formula & symmetry & case & theory & remark & result \\
\hline
NbMo7 & P4/mmm & W substituting for Nb, 1 in 4 & r2SCAN+SOC & doubtful: it includes the strain energy of another functional's geometry & ΔE$_{sub}$ 0.44 eV \\
CrCo$_5$Ga$_4$ & #123 & - & PBEsol & - & electronic density of states near the Fermi level (within about 0.2 eV) 0.621 states/eV per atom; near-E$_F$ spin polarization 51.56 %; highest spin magnetic moment among all atomic sites 1.427 μ_B \\
Cd$_4$ZnS$_5$ & #8 & $\mathrm{Ag_{Cd}}$ center (site 4 of 4), 1 out of 12 & r2SCAN & - & unit-cell parameter a 7.033 Å; unit-cell edge length b 4.061 Å; c lattice constant 16.98 Å; average distance from the dopant site to its 4 nearest neighbors 2.498 Å; atomic volume change ΔΩ/Ω$_0$ -0.725 % \\
SiO2 & P1 & - & mTASK & doubtful & hole eff. mass (directional harmonic avg.) 4.371 mₑ \\